Relaxed structures from a DFT study of Au on Zn's site in ZnS (F-43m)

They can include metastable forms and reference structures, such as a clean host or a free molecule. Learned potentials proposed many of the starting structures, and made any amorphous part.

A periodic cell (AuS128Zn127, charge +1), relaxed in r2SCAN:
256
Lattice="-10.7804 10.7804 10.7804 10.7804 -10.7804 10.7804 10.7804 10.7804 -10.7804" pbc="T T T"
Zn 5.389 5.389 -5.391
Zn 8.086 8.086 -5.403
S 6.742 6.742 -4.054
S 12.125 6.75 -4.069
S 9.438 9.438 -4.071
S 6.75 12.125 -4.069
S 4.045 4.045 -4.034
S 14.815 4.049 -4.045
S 4.049 14.815 -4.045
Zn 5.42 2.711 -2.705
Zn 10.781 2.702 -2.697
Zn 16.153 2.705 -2.69
Zn 2.711 5.42 -2.705
Zn 8.099 5.403 -2.705
Zn 13.465 5.404 -2.706
Zn 5.403 8.099 -2.705
Zn 10.781 8.094 -2.711
Zn 2.702 10.781 -2.697
Zn 8.094 10.782 -2.711
Zn 5.404 13.465 -2.706
Zn 2.705 16.153 -2.69
S 6.756 4.058 -1.351
S 12.123 4.057 -1.353
S 4.058 6.756 -1.351
S 9.44 6.751 -1.356
S 6.751 9.44 -1.356
S 4.057 12.123 -1.353
S 4.078 1.358 -1.349
S 9.438 1.353 -1.346
S 14.808 1.354 -1.346
S 1.358 4.078 -1.349
S 1.353 9.438 -1.346
S 1.355 14.808 -1.346
Zn 2.818 2.818 -0.063
Zn 5.421 0 0
Zn 10.78 0 0.002
Zn 16.14 0 0
Zn 8.1 2.709 0
Zn 13.463 2.709 0
Zn 0 5.42 0
Zn 5.44 5.44 -0.01
Zn 10.781 5.405 0
Zn 2.708 8.1 0.001
Zn 8.105 8.105 -0.004
Zn 0 10.78 0.002
Zn 5.405 10.781 0
Zn 2.709 13.463 0
Zn 0 16.14 0
Au 0.001 -0.003 0.263
S 6.753 1.355 1.347
S 12.123 1.355 1.348
S 17.486 1.361 1.34
S 1.496 1.497 1.313
S 1.354 6.754 1.347
S 1.355 12.123 1.348
S 1.36 17.487 1.34
S 4.105 4.105 1.354
S 9.439 4.057 1.353
S 14.805 4.058 1.351
S 6.768 6.768 1.359
S 12.122 6.75 1.355
S 4.057 9.439 1.353
S 9.441 9.441 1.358
S 6.75 12.122 1.355
S 4.058 14.805 1.351
Zn 2.732 -0.001 2.658
Zn 8.097 -0.001 2.693
Zn 13.464 0.001 2.693
Zn 18.829 0.002 2.658
Zn -0.002 2.732 2.657
Zn 5.416 2.709 2.691
Zn 10.781 2.705 2.7
Zn 16.146 2.71 2.699
Zn 2.708 5.416 2.691
Zn 8.1 5.406 2.707
Zn 13.464 5.404 2.706
Zn -0.001 8.097 2.693
Zn 5.406 8.1 2.707
Zn 10.781 8.095 2.711
Zn 2.705 10.781 2.7
Zn 8.095 10.782 2.711
Zn 0.001 13.464 2.693
Zn 5.404 13.464 2.706
Zn 2.71 16.146 2.698
Zn 0.002 18.828 2.658
S 17.511 -1.357 4.022
S 1.337 -1.337 3.976
S 6.747 -1.348 4.039
S 12.123 -1.349 4.041
S -1.338 1.337 3.976
S 9.438 1.349 4.041
S 14.814 1.348 4.039
S 4.049 1.357 4.021
S 1.357 4.049 4.022
S 6.75 4.052 4.048
S -1.348 6.747 4.039
S 4.052 6.75 4.048
S 1.349 9.438 4.041
S -1.349 12.123 4.041
S 1.348 14.814 4.039
S -1.358 17.512 4.022
S 9.436 -4.053 4.056
S 12.125 4.053 4.056
S 9.439 6.751 4.069
S -4.053 9.436 4.056
S 6.751 9.439 4.069
S 4.053 12.125 4.056
Zn 5.39 -5.39 5.391
Zn 10.78 -5.398 5.41
Zn 2.685 -2.685 5.354
Zn 8.09 -2.695 5.393
Zn 13.472 -2.69 5.388
Zn 0 0 5.354
Zn 5.392 -0.004 5.378
Zn 10.78 0 5.391
Zn 16.168 0.004 5.378
Zn -2.685 2.685 5.354
Zn 2.694 2.694 5.377
Zn 8.089 2.69 5.388
Zn 13.471 2.695 5.393
Zn -5.39 5.39 5.391
Zn -0.005 5.392 5.378
Zn 5.391 5.391 5.39
Zn 10.78 5.397 5.41
Zn -2.695 8.09 5.393
Zn 2.69 8.089 5.388
Zn 8.096 8.096 5.424
Zn -5.397 10.78 5.41
Zn 0 10.78 5.391
Zn 5.397 10.78 5.41
Zn -2.69 13.472 5.388
Zn 2.695 13.471 5.393
Zn 0.004 16.168 5.378
S 6.732 -4.035 6.735
S 12.125 -4.032 6.74
S 4.03 -1.344 6.712
S 9.431 -1.344 6.739
S 14.828 -1.345 6.728
S 1.342 1.342 6.709
S 6.732 1.345 6.727
S 12.13 1.343 6.739
S -1.344 4.03 6.712
S 4.038 4.038 6.726
S 9.436 4.032 6.74
S -4.035 6.731 6.735
S 1.345 6.732 6.727
S 6.735 6.735 6.747
S -1.344 9.431 6.739
S 4.032 9.436 6.74
S -4.032 12.125 6.74
S 1.343 12.13 6.739
S -1.345 14.829 6.727
S 9.43 -6.745 6.773
S 12.13 6.744 6.772
S -6.744 9.43 6.772
S 9.441 9.441 6.797
S 6.744 12.13 6.773
Zn 10.778 -8.083 8.141
Zn 8.075 -5.373 8.091
Zn 5.376 -2.685 8.074
Zn 10.78 -2.683 8.089
Zn 2.686 -0.001 8.069
Zn 8.078 -0.001 8.083
Zn -0.001 2.686 8.069
Zn 5.377 2.681 8.076
Zn 10.781 2.683 8.089
Zn -2.685 5.376 8.074
Zn 2.681 5.377 8.076
Zn 8.07 5.36 8.075
Zn -5.373 8.075 8.091
Zn -0.001 8.078 8.083
Zn 5.36 8.07 8.075
Zn 10.782 8.082 8.14
Zn -8.083 10.778 8.14
Zn -2.683 10.78 8.089
Zn 2.683 10.781 8.089
Zn 8.083 10.782 8.141
S 6.694 -6.694 9.431
S 4.021 -4.021 9.424
S 9.426 -4.028 9.434
S 1.341 -1.341 9.422
S 6.724 -1.343 9.427
S -1.341 1.341 9.422
S 4.029 1.34 9.424
S 9.427 1.342 9.434
S -4.021 4.021 9.424
S 1.34 4.029 9.424
S 6.722 4.024 9.429
S -6.694 6.694 9.431
S -1.343 6.724 9.427
S 4.024 6.722 9.429
S 9.422 6.702 9.431
S -4.028 9.426 9.434
S 1.342 9.427 9.434
S 6.702 9.422 9.431
S 9.369 -9.369 9.503
S -9.369 9.369 9.501
Zn 7.962 7.962 10.717
Zn 8.015 -8.015 10.797
Zn 5.355 -5.355 10.789
Zn 2.68 -2.68 10.782
Zn 8.072 -2.682 10.781
Zn 0 0 10.779
Zn 5.375 -0.001 10.78
Zn -2.68 2.68 10.783
Zn 2.675 2.675 10.777
Zn 8.072 2.681 10.781
Zn 5.34 5.34 10.77
Zn -5.355 5.354 10.789
Zn -0.001 5.375 10.78
Zn -8.015 8.015 10.796
Zn -2.682 8.072 10.781
Zn 2.681 8.072 10.781
S 9.42 -6.706 12.12
S 6.722 -4.025 12.132
S 4.03 -1.342 12.136
S 9.425 -1.343 12.129
S 1.339 1.339 12.139
S 6.723 1.341 12.133
S -1.342 4.03 12.136
S 4.013 4.013 12.139
S 9.426 4.027 12.127
S -4.025 6.722 12.132
S 1.341 6.723 12.134
S 6.675 6.675 12.135
S 9.283 9.284 12.094
S -6.706 9.42 12.12
S -1.343 9.425 12.129
S 4.027 9.426 12.127
Zn 8.07 -5.366 13.479
Zn 5.376 -2.683 13.486
Zn 2.685 -0.001 13.491
Zn 8.075 -0.001 13.48
Zn -0.001 2.685 13.491
Zn 5.374 2.68 13.487
Zn -2.683 5.376 13.486
Zn 2.68 5.374 13.487
Zn 8.071 5.364 13.471
Zn -5.366 8.07 13.479
Zn -0.001 8.075 13.481
Zn 5.364 8.072 13.471
S 6.734 -6.735 14.814
S 4.035 -4.036 14.839
S 4.029 1.341 14.849
S -4.036 4.035 14.839
S 1.341 4.029 14.849
S 6.728 4.03 14.828
S -6.735 6.734 14.814
S 4.03 6.728 14.828
S 1.343 -1.343 14.852
S -1.343 1.343 14.852
Zn 2.692 -2.692 16.193
Zn 0 0 16.206
Zn -2.692 2.692 16.193
Zn 2.685 2.685 16.205
S 1.339 1.339 17.577

A periodic cell (AuS128Zn127, charge +1), relaxed in HSE06:
256
Lattice="-10.8506 10.8506 10.8506 10.8506 -10.8506 10.8506 10.8506 10.8506 -10.8506" pbc="T T T"
Zn 8.139 8.14 -5.442
S 4.073 4.074 -4.061
S 14.912 4.075 -4.071
S 6.787 6.788 -4.085
S 12.202 6.797 -4.101
S 9.5 9.501 -4.104
S 6.796 12.203 -4.101
S 4.074 14.913 -4.071
Zn 5.464 2.732 -2.73
Zn 10.85 2.723 -2.717
Zn 16.256 2.723 -2.705
Zn 8.153 5.44 -2.725
Zn 13.552 5.441 -2.727
Zn 2.731 5.464 -2.73
Zn 10.852 8.148 -2.732
Zn 5.44 8.153 -2.725
Zn 2.722 10.851 -2.718
Zn 8.147 10.852 -2.732
Zn 5.44 13.552 -2.727
Zn 2.722 16.256 -2.705
S 4.116 1.369 -1.361
S 9.501 1.364 -1.356
S 14.9 1.364 -1.356
S 1.368 4.116 -1.361
S 6.803 4.087 -1.361
S 12.201 4.086 -1.364
S 4.087 6.803 -1.361
S 9.502 6.797 -1.367
S 1.363 9.501 -1.356
S 6.797 9.502 -1.367
S 4.086 12.201 -1.364
S 1.364 14.9 -1.356
Zn 2.857 2.857 -0.092
Zn 5.466 0.001 0
Zn 10.85 0 0.001
Zn 16.234 -0.001 0
Zn 8.156 2.729 -0.001
Zn 13.547 2.729 -0.001
Zn 10.851 5.443 -0.001
Zn 0 5.467 0
Zn 5.477 5.478 -0.012
Zn 2.728 8.156 -0.001
Zn 8.158 8.159 -0.004
Zn -0.001 10.851 0.001
Zn 5.442 10.852 -0.001
Zn 2.728 13.547 -0.001
Zn -0.001 16.234 0
Au 0.001 -0.002 0.285
S 17.589 1.371 1.349
S 1.503 1.502 1.269
S 1.37 17.59 1.349
S 6.802 1.365 1.355
S 12.2 1.366 1.356
S 4.13 4.131 1.361
S 9.501 4.087 1.362
S 14.899 4.088 1.359
S 1.364 6.803 1.355
S 6.812 6.813 1.368
S 12.2 6.797 1.364
S 4.086 9.502 1.362
S 9.503 9.503 1.367
S 1.365 12.2 1.356
S 6.796 12.2 1.364
S 4.087 14.899 1.359
Zn 2.759 -0.01 2.669
Zn 8.153 -0.002 2.71
Zn 13.547 0.002 2.709
Zn 18.942 0.01 2.669
Zn 5.456 2.727 2.704
Zn 10.852 2.726 2.719
Zn 16.243 2.731 2.719
Zn -0.01 2.759 2.668
Zn 8.154 5.444 2.725
Zn 13.55 5.442 2.725
Zn 2.727 5.456 2.704
Zn 10.851 8.149 2.73
Zn -0.003 8.154 2.71
Zn 5.443 8.154 2.725
Zn 2.726 10.852 2.719
Zn 8.148 10.852 2.73
Zn 0.002 13.548 2.709
Zn 5.442 13.55 2.725
Zn 2.731 16.243 2.72
Zn 0.009 18.942 2.669
S 17.631 -1.367 4.035
S 1.344 -1.344 3.989
S -1.345 1.344 3.989
S 4.069 1.367 4.035
S 1.367 4.069 4.035
S -1.368 17.632 4.036
S 9.497 -4.083 4.086
S 6.793 -1.356 4.065
S 12.2 -1.358 4.066
S 9.5 1.358 4.066
S 14.907 1.356 4.065
S 6.793 4.078 4.072
S 12.203 4.083 4.086
S -1.357 6.793 4.065
S 4.078 6.794 4.072
S 9.501 6.798 4.099
S -4.084 9.498 4.086
S 1.357 9.5 4.066
S 6.797 9.501 4.099
S -1.358 12.201 4.066
S 4.083 12.203 4.086
S 1.356 14.908 4.065
Zn 5.426 -5.427 5.427
Zn 2.703 -2.704 5.384
Zn 8.143 -2.713 5.429
Zn 13.559 -2.706 5.42
Zn 0 0 5.383
Zn 5.425 -0.003 5.407
Zn 10.85 0 5.425
Zn 16.276 0.003 5.407
Zn -2.704 2.704 5.384
Zn 2.711 2.711 5.409
Zn 8.141 2.707 5.42
Zn 13.557 2.713 5.429
Zn -5.427 5.427 5.427
Zn -0.004 5.425 5.407
Zn 5.425 5.426 5.422
Zn -2.714 8.144 5.429
Zn 2.706 8.142 5.42
Zn 0 10.851 5.425
Zn -2.707 13.56 5.42
Zn 2.713 13.558 5.429
Zn 0.003 16.276 5.407
Zn 10.849 -5.437 5.451
Zn 10.852 5.437 5.45
Zn 8.148 8.148 5.463
Zn -5.437 10.849 5.45
Zn 5.436 10.852 5.451
S 1.349 1.35 6.747
S 9.493 -6.796 6.829
S 6.776 -4.062 6.78
S 12.203 -4.056 6.782
S 4.054 -1.352 6.75
S 9.492 -1.351 6.782
S 14.928 -1.353 6.767
S 6.772 1.353 6.767
S 12.209 1.351 6.782
S -1.353 4.054 6.75
S 4.062 4.063 6.766
S 9.498 4.056 6.782
S -4.063 6.776 6.78
S 1.353 6.773 6.767
S 6.777 6.777 6.79
S 12.208 6.796 6.829
S -6.797 9.493 6.829
S -1.352 9.492 6.782
S 4.055 9.498 6.782
S -4.056 12.203 6.782
S 1.351 12.209 6.782
S 6.796 12.208 6.829
S -1.354 14.928 6.767
S 9.505 9.505 6.851
Zn 8.127 -5.406 8.146
Zn 5.409 -2.702 8.124
Zn 10.85 -2.697 8.141
Zn 2.702 -0.002 8.119
Zn 8.128 0 8.133
Zn -0.002 2.703 8.119
Zn 5.41 2.698 8.126
Zn 10.85 2.697 8.141
Zn -2.702 5.41 8.124
Zn 2.697 5.41 8.126
Zn 8.118 5.387 8.121
Zn -5.406 8.128 8.146
Zn -0.001 8.128 8.133
Zn 5.386 8.119 8.121
Zn -2.698 10.851 8.141
Zn 2.697 10.851 8.141
Zn 10.856 -8.133 8.203
Zn 10.844 8.133 8.203
Zn 8.133 10.845 8.203
Zn -8.133 10.857 8.203
S 6.74 -6.74 9.494
S 4.046 -4.047 9.483
S 9.486 -4.05 9.495
S 6.764 -1.35 9.486
S 1.349 -1.349 9.481
S -1.35 1.35 9.481
S 4.053 1.348 9.483
S 9.486 1.349 9.494
S -4.047 4.047 9.483
S 6.763 4.048 9.49
S 1.348 4.053 9.483
S -6.741 6.74 9.494
S 9.481 6.734 9.49
S -1.351 6.764 9.486
S 4.047 6.763 9.49
S -4.05 9.486 9.495
S 1.349 9.487 9.494
S 6.734 9.482 9.49
S 9.44 -9.44 9.617
S -9.44 9.44 9.617
Zn 8.121 -2.696 10.85
Zn -0.001 0 10.849
Zn 5.407 -0.001 10.849
Zn 2.692 2.692 10.846
Zn 8.121 2.694 10.85
Zn -0.002 5.408 10.849
Zn 5.372 5.373 10.839
Zn 7.993 7.993 10.758
Zn -2.697 8.122 10.85
Zn 2.694 8.122 10.85
Zn 8.054 -8.054 10.888
Zn 5.388 -5.388 10.858
Zn 2.697 -2.697 10.851
Zn -2.698 2.697 10.851
Zn -5.389 5.388 10.859
Zn -8.054 8.054 10.889
S 9.348 9.347 12.121
S 9.479 -6.739 12.199
S 6.763 -4.049 12.21
S 4.053 -1.35 12.215
S 9.484 -1.35 12.207
S 1.347 1.347 12.218
S 6.763 1.349 12.213
S 4.037 4.038 12.218
S 9.486 4.048 12.205
S -1.35 4.054 12.215
S 6.719 6.72 12.211
S -4.049 6.763 12.21
S 1.348 6.764 12.213
S -6.739 9.48 12.2
S -1.35 9.485 12.207
S 4.047 9.486 12.205
Zn 8.119 -5.393 13.57
Zn 5.408 -2.7 13.575
Zn 2.702 -0.001 13.58
Zn 8.124 -0.002 13.569
Zn -0.002 2.702 13.58
Zn 5.407 2.696 13.576
Zn -2.7 5.409 13.575
Zn 2.696 5.407 13.576
Zn 8.123 5.394 13.554
Zn -5.393 8.119 13.57
Zn -0.002 8.124 13.569
Zn 5.394 8.123 13.554
S 6.776 -6.777 14.909
S 4.059 -4.059 14.938
S 4.052 1.349 14.949
S -4.06 4.059 14.938
S 1.349 4.053 14.949
S 6.772 4.057 14.922
S -6.777 6.777 14.909
S 4.056 6.772 14.922
S 1.351 -1.351 14.951
S -1.352 1.351 14.952
Zn 2.708 -2.708 16.302
Zn 0 0 16.314
Zn -2.709 2.708 16.302
Zn 2.702 2.702 16.314
Zn 5.425 5.425 16.272
S 1.345 1.345 17.702

A periodic cell (AuS128Zn127, charge +1, net moment 2 μB), relaxed in HSE06:
256
Lattice="-10.8506 10.8506 10.8506 10.8506 -10.8506 10.8506 10.8506 10.8506 -10.8506" pbc="T T T"
Zn 10.847 8.138 -8.138
Zn 8.137 10.842 -8.139
S 9.492 6.784 -6.777
S 6.782 9.491 -6.781
S 12.205 9.491 -6.78
S 9.492 12.197 -6.777
S 6.782 14.908 -6.769
Zn 5.422 5.429 -5.424
Zn 10.85 5.434 -5.419
Zn 8.134 8.137 -5.419
Zn 10.85 10.841 -5.418
Zn 8.137 13.542 -5.414
Zn 5.421 16.274 -5.423
S 4.067 4.069 -4.066
S 9.494 4.073 -4.065
S 6.774 6.781 -4.061
S 12.21 6.782 -4.063
S 9.492 9.489 -4.062
S 6.777 12.197 -4.062
S 4.07 14.92 -4.069
Zn 5.424 2.714 -2.712
Zn 10.845 2.718 -2.707
Zn 16.274 2.712 -2.713
Zn 8.135 5.429 -2.707
Zn 13.567 5.427 -2.709
Zn 5.419 8.14 -2.711
Zn 10.852 8.137 -2.707
Zn 8.136 10.842 -2.706
Zn 5.427 13.565 -2.714
S 4.067 1.359 -1.356
S 9.494 1.36 -1.352
S 6.773 4.073 -1.352
S 12.21 4.068 -1.357
S 9.494 6.781 -1.353
S 6.774 9.488 -1.351
S 4.067 12.21 -1.359
S 1.354 4.076 -1.349
S 4.048 6.783 -1.345
S 9.488 12.186 -1.335
S 6.777 14.913 -1.346
Zn 5.422 0.001 0.004
Zn 10.85 0.006 0.009
Zn 2.707 2.703 0.001
Zn 8.135 2.718 0.004
Zn 13.567 2.716 0.002
Zn 18.982 2.699 -0.007
Zn 5.421 5.429 0.003
Zn 10.853 5.426 0.001
Zn 8.139 8.136 0.003
Zn 2.712 8.182 -0.022
Zn 10.855 10.838 0.013
Zn 5.428 10.857 -0.007
Zn 2.726 13.59 -0.015
Zn 8.136 13.557 0.009
S 1.358 12.234 1.343
S 9.492 -1.352 1.359
S 14.919 -1.355 1.358
S 1.354 1.349 1.355
S 6.774 1.364 1.356
S 12.21 1.362 1.357
S 17.632 1.352 1.356
S -1.355 4.056 1.361
S 4.048 4.08 1.358
S 9.494 4.072 1.356
S 14.931 4.074 1.356
S 1.35 6.777 1.351
S 6.775 6.782 1.357
S 12.212 6.781 1.356
S 4.063 9.495 1.356
S 9.491 9.488 1.363
S 6.774 12.202 1.363
S 4.069 14.926 1.361
S 1.354 17.635 1.355
Zn 5.425 -2.713 2.713
Zn 10.847 -2.713 2.713
Zn 16.275 -2.713 2.713
Zn 2.711 -0.009 2.713
Zn 8.134 0.006 2.712
Zn 13.562 0.001 2.712
Zn 0 2.688 2.718
Zn 5.418 2.715 2.715
Zn 10.852 2.718 2.712
Zn 16.274 2.705 2.71
Zn 8.139 5.428 2.711
Zn 13.569 5.428 2.71
Au -0.223 8.138 2.713
Zn 5.429 8.138 2.713
Zn 10.855 8.138 2.713
Zn 8.139 10.848 2.715
Zn 2.712 10.873 2.669
Zn 0 13.588 2.708
Zn 5.419 13.561 2.711
Zn -2.714 16.284 2.714
Zn 2.711 16.285 2.713
Zn 2.712 5.403 2.756
S 4.068 -4.067 4.07
S 6.782 -1.356 4.066
S 12.205 -1.355 4.066
S 4.069 1.35 4.065
S 9.492 1.363 4.064
S 14.922 1.355 4.069
S 1.358 4.042 4.083
S 6.774 4.074 4.063
S 12.211 4.076 4.064
S 4.063 6.781 4.07
S 9.491 6.788 4.063
S -4.035 9.486 4.061
S 1.35 9.499 4.074
S 6.775 9.494 4.069
S -1.355 12.22 4.065
S 4.048 12.196 4.068
S 9.494 12.204 4.07
S -4.069 14.924 4.07
S 1.354 14.927 4.071
S 6.774 14.912 4.07
S -1.352 6.654 4.197
Zn 2.712 -2.713 5.427
Zn 8.137 -2.714 5.417
Zn 13.562 -2.713 5.417
Zn 5.427 -0.004 5.422
Zn 10.85 0.007 5.416
Zn 16.278 -0.004 5.421
Zn 2.726 2.686 5.441
Zn 8.136 2.719 5.417
Zn 13.567 2.719 5.416
Zn 5.428 5.419 5.432
Zn 10.855 5.438 5.413
Zn 2.712 8.094 5.448
Zn 8.139 8.14 5.423
Zn -5.413 10.848 5.423
Zn 5.421 10.847 5.422
Zn -2.719 13.577 5.433
Zn 2.707 13.573 5.424
Zn 8.135 13.558 5.422
Zn 5.422 16.275 5.422
Zn 0.046 5.323 5.528
Zn -2.724 8.141 5.465
Zn -0.044 10.875 5.45
S 6.782 -4.07 6.778
S 12.205 -4.071 6.774
S 4.071 -1.357 6.781
S 9.492 -1.352 6.772
S 14.919 -1.36 6.776
S 1.357 1.344 6.791
S 6.777 1.363 6.772
S 12.207 1.366 6.77
S -1.367 4.02 6.831
S 4.067 4.066 6.785
S 9.488 4.09 6.761
S -4.069 6.769 6.794
S 1.358 6.768 6.809
S 6.774 6.788 6.777
S 12.211 6.787 6.775
S -6.77 9.495 6.777
S -1.355 9.49 6.795
S 4.048 9.493 6.771
S 9.494 9.495 6.779
S -4.065 12.208 6.782
S 1.353 12.2 6.775
S 6.773 12.203 6.778
S 4.067 14.917 6.781
Zn 8.132 -5.433 8.124
Zn 13.558 -5.424 8.129
Zn 5.423 -2.716 8.131
Zn 10.851 -2.708 8.114
Zn 2.716 -0.009 8.145
Zn 8.137 0.011 8.117
Zn 13.576 0.016 8.112
Zn 5.427 2.711 8.139
Zn 10.858 2.749 8.102
Zn 8.136 5.434 8.132
Zn 13.567 5.435 8.132
Zn -5.427 8.141 8.146
Zn 5.419 8.136 8.136
Zn 10.852 8.139 8.133
Zn -8.134 10.849 8.135
Zn 2.707 10.849 8.148
Zn 8.135 10.847 8.133
Zn 0.007 2.676 8.175
Zn -2.713 5.415 8.16
Zn 2.726 5.41 8.165
Zn 0 8.133 8.163
Zn -2.719 10.858 8.152
S 9.484 1.405 9.446
S 6.786 -6.782 9.494
S 4.08 -4.07 9.499
S 9.496 -4.064 9.482
S 1.361 -1.362 9.501
S 6.782 -1.344 9.483
S 12.209 -1.342 9.468
S 4.07 1.356 9.495
S 1.357 4.06 9.507
S 6.777 4.079 9.488
S 12.207 4.081 9.485
S -6.78 6.782 9.496
S -1.358 6.777 9.504
S 4.069 6.786 9.501
S 9.492 6.787 9.488
S -9.491 9.493 9.489
S -4.069 9.495 9.499
S 1.354 9.496 9.502
S 6.774 9.495 9.487
S 4.067 12.207 9.492
S 9.494 12.203 9.491
Zn 10.897 0.103 10.748
Zn 10.807 -5.45 10.826
Zn 8.126 -2.716 10.811
Zn 5.421 0.002 10.849
Zn 8.137 2.734 10.84
Zn 10.85 5.435 10.844
Zn -8.139 8.139 10.85
Zn 8.134 8.139 10.845
Zn 5.422 10.847 10.85
Zn 10.85 10.842 10.845
Zn 5.438 -5.423 10.854
Zn 2.718 -2.715 10.854
Zn 2.716 2.706 10.86
Zn -5.424 5.429 10.855
Zn 0 5.419 10.861
Zn 5.427 5.429 10.855
Zn -2.714 8.139 10.859
Zn 2.711 8.138 10.86
S 9.498 -1.229 12.08
S 6.815 -4.061 12.215
S 4.08 -1.359 12.21
S 1.361 1.35 12.213
S 6.782 1.368 12.195
S -1.358 4.063 12.212
S 4.071 4.07 12.208
S 9.492 4.079 12.203
S -4.069 6.781 12.211
S 1.354 6.78 12.21
S 6.782 6.785 12.207
S -6.782 9.493 12.206
S 9.492 9.492 12.203
Zn 8.126 -5.465 13.561
Zn 5.432 -2.713 13.564
Zn 2.718 -0.003 13.566
Zn 8.127 0.04 13.567
Zn 0.002 2.707 13.565
Zn 5.423 2.72 13.567
Zn -2.716 5.42 13.564
Zn 2.712 5.424 13.564
S 4.08 -4.067 14.917
S 1.361 -1.356 14.92
S 4.08 1.352 14.921
S 1.359 4.064 14.919
S -1.358 6.777 14.918
S 4.068 6.781 14.918
Zn 2.718 -2.71 16.273
Zn 0.002 -0.001 16.275
Zn 2.716 2.709 16.274
Zn -0.001 5.42 16.268
S 1.36 1.358 17.634
S -1.357 4.065 17.629
Zn -0.005 2.708 18.984
